HfNbGa6 in P4/mmm
functional: r²SCAN
average partial charge on hafnium by Bader partitioning: 1.27 e
average partial charge on niobium by Bader partitioning: 0.71 e
average partial charge on gallium by Bader partitioning: -0.33 e

BaAgGa₁₁ in C2/m
functional: r²SCAN
average partial charge on barium by Bader partitioning: 1.22 e
average partial charge on silver by Bader partitioning: -0.38 e
average partial charge on gallium by Bader partitioning: -0.08 e